First-principles data

## Br-covered Ir(100) at a coverage of 13.6 Br atoms/nm², starting from the clean surface, 1.18 nm² surface cell
r²SCAN+rVV10 results
remark: a rebuilt layer, which a real surface needn't reach; from a provisional projection
initial mean ICOHP of intact Ir–Ir backbonds, surface Ir later bonded to 1 added Br: -1.61 eV
⟨ICOHP⟩ of intact Ir–Ir backbonds, after modification, surface Ir with 1 added Br: -1.60 eV